DFT results

When monoclinic Zn₂Ge₃O₈ (space group C2/m) is calculated with GGA-PBEsol, the formation enthalpy is -1.7 eV per atom. When orthorhombic In₅PAs₃Sb (space group Imm2) is calculated with SCAN+rVV10, the formation enthalpy is -0.2 eV per atom. When rhombohedral LiYSeTe (space group R3m) is calculated with SevenNet-0 (machine-learned potential), the formation enthalpy is -1.5 eV per atom. We ran PET-MAD-S 1.6 (machine-learned potential) on monoclinic HgTlInSnBr₄ (space group Cm) and found that its formation enthalpy is -0.8 eV per atom. We ran MS1 on tetragonal MgBeSi₂P₄ (space group I-4) and found that its formation enthalpy is -0.4 eV per atom. When cubic Cs₂RbIrCl₆ (space group Fm-3m) is calculated with MS2 (remark: doubtful: it includes the strain energy of another functional's geometry), the formation enthalpy is -1.5 eV per atom. When tetragonal BiTaO₄ (space group I4₁/a) is calculated with r²SCAN+D3(BJ) (remark: doubtful: it includes the strain energy of another functional's geometry), the formation enthalpy is -2.4 eV per atom. We ran GGA-PBEsol on trigonal In₃GaB₂As₆ (space group P3m1) and found that its formation enthalpy is 0.1 eV per atom. When rhombohedral TlBiTe₂ (space group R3m) is calculated with RPA@r²SCAN, the formation enthalpy is -0.3 eV per atom. When trigonal Mg₆IrAg₂ (space group P-3m1) is calculated with r²SCAN, the formation enthalpy is -0.2 eV per atom. When orthorhombic K₂TiRuO₆ (space group Amm2) is calculated with r²SCAN, the formation enthalpy is -2.0 eV per atom. When orthorhombic Cr₂Ni₃AuPd₂ (space group Fmmm) is calculated with BEEF-vdW, the formation enthalpy is 0.1 eV per atom. When tetragonal V₃Pd₂ (space group I4/mmm) is calculated with r²SCAN, the formation enthalpy is -0.2 eV per atom. We ran GGA-PBEsol on tetragonal K₂SO₄ (space group I4/mmm) and found that its formation enthalpy is -1.1 eV per atom. In the lab, K2SO4 (arcanite, Pnma) shows a formation enthalpy of -2.1288 eV/atom (298 K). We ran rev-vdW-DF2 on cubic TiIrCo₄ (space group F-43m) (remark: doubtful: it includes the strain energy of another functional's geometry) and found that its formation enthalpy is -0.2 eV per atom. When tetragonal Be₂ZnCdSe₄ (space group I-4) is calculated with LDA, the formation enthalpy is -0.7 eV per atom. When MgTaZn2 (space group Fm-3m) is calculated with GGA-PBEsol, the formation enthalpy is 0.2 eV per atom. We ran AM05 on hexagonal ZrAg₃ (space group P6₃/mmc) and found that its formation enthalpy is 0.0 eV per atom. When monoclinic VTaC (space group P2₁/m) is calculated with r²SCAN, the formation enthalpy is -0.6 eV per atom. We ran RPA@r²SCAN on CuSi (space group Pm-3m) and found that its formation enthalpy is 0.4 eV per atom. We ran rVV10 on trigonal Sn₂Se₃ (space group P-3m1) and found that its formation enthalpy is -0.4 eV per atom. When monoclinic Mg₂Cd₃ZnO₆ (space group C2) is calculated with vdW-DF2 (remark: doubtful: it includes the strain energy of another functional's geometry), the formation enthalpy is -1.8 eV per atom. We ran r²SCAN on tetragonal K₅AuO₂S (space group P4/mmm) and found that its formation enthalpy is -1.2 eV per atom. We ran GGA-PBEsol on AgCu2Al (space group P4/mmm) and found that its formation enthalpy is -0.1 eV per atom. When tetragonal Hg₄SeTe₃ (space group I-42m) is calculated with r²SCAN, the formation enthalpy is -0.2 eV per atom. When TlNbO4 (space group P2/c) is calculated with r²SCAN, the formation enthalpy is -2.0 eV per atom. When monoclinic Ba₂SmZrO₆ (space group C2/m) is calculated with GGA-PBEsol, the formation enthalpy is -3.1 eV per atom. We ran GGA-PBEsol on tetragonal Cs₂Sr₂PAs (space group P4mm) and found that its formation enthalpy is -0.8 eV per atom. We ran r²SCAN on Cs3Rb3Cl2Br4 (space group C2) and found that its formation enthalpy is -2.1 eV per atom. When trigonal Hf₄VS₆Se₄ (space group P3m1) is calculated with r²SCAN+D3(BJ)-ATM, the formation enthalpy is -1.6 eV per atom. We ran TPSS on orthorhombic Sr₂Au (space group Cmce) (remark: doubtful: it includes the strain energy of another functional's geometry) and found that its formation enthalpy is -0.4 eV per atom. We ran HSE on alpha-TiAu (remark: doubtful: it includes the strain energy of another functional's geometry) and found that its formation enthalpy is -0.4 eV per atom.